DFT results

compound & space group & system & functional & remark & substitution energy [eV] \\
\hline
monoclinic Mn$_4$PAs$_3$ & Pm & Ti$_{\mathrm{Mn}}$ center (site 2 of 4), 1 of 16 replaced & MACE-MPA-0 (machine-learned potential) & - & -0.82 \\
rhombohedral Ti$_4$W$_4$C$_5$ & R3m & P$_{\mathrm{C}}$ center (site 2 of 3), 1 of 10 replaced & vdW-DF2 & - & 2.05 \\
SnGeTe2 & - & S substituting for Te (5-fold site) in a sheet, 1 in 18 & DFT-r2SCAN & - & -0.52 \\
tetragonal La$_4$Cu$_2$O & I4/mmm & F$_{\mathrm{O}}$ center, 1 of 5 replaced & DFT-r2SCAN & - & 0.48 \\
LaZrNO2 & Pnma & S substituting for N, 1 in 8 & r2SCAN+D3(BJ) & - & 0.73 \\
hexagonal Ti$_4$ZnInO$_2$ & P$\bar{6}$m2 & Pb$_{\mathrm{Ti}}$ center (site 1 of 2), 1 of 16 replaced & DFT-r2SCAN & - & 2.74 \\
AgCN4H4 & P-1 & Hg substituting for Ag, 1 in 4 & SevenNet-0+D3(BJ) (machine-learned potential) & - & 0.10 \\
trigonal HfZr$_4$NbN$_6$ & P3m1 & Se$_{\mathrm{N}}$ center (site 6 of 6), 1 of 18 replaced & DFT-r2SCAN & - & 3.27 \\
rhombohedral AuGaS$_2$ & R$\bar{3}$m & O$_{\mathrm{S}}$ center, 1 of 14 replaced & MACE-MPA-0 (machine-learned potential) & - & -1.14 \\
D0c Pt$_3$Al & - & Ti$_{\mathrm{Al}}$ center, 1 of 8 replaced & DFT-r2SCAN & - & -0.85 \\
Sc3Ir2Ga3 & P31m & La substituting for Sc, 1 in 9 & PET-OMAD-S (machine-learned potential) & - & 0.41 \\
rhombohedral ZrCo$_3$B$_2$ & R$\bar{3}$m & Y$_{\mathrm{Zr}}$ center (site 1 of 2), 1 of 6 replaced & DFT-r2SCAN & - & 0.81 \\
rhombohedral Hf$_3$ZrC$_2$ & R$\bar{3}$m & Sc$_{\mathrm{Hf}}$ center, 1 of 12 replaced & BEEF-vdW & doubtful: it includes the strain energy of another functional's geometry & 0.27 \\
W2SSeTe2 & P3m1 & As_Se, 1 in 4 & DFT-HSE06 & doubtful: it includes the strain energy of another functional's geometry & 1.59 \\
tetragonal SrRu$_2$GeAs & I4mm & Cu$_{\mathrm{Ru}}$ center, 1 of 10 replaced & DFT-PBEsol & - & 0.57 \\
Hf3Zn3N & Fd-3m & B substituting for N, 1 in 4 & DFT-PBEsol & - & 2.89 \\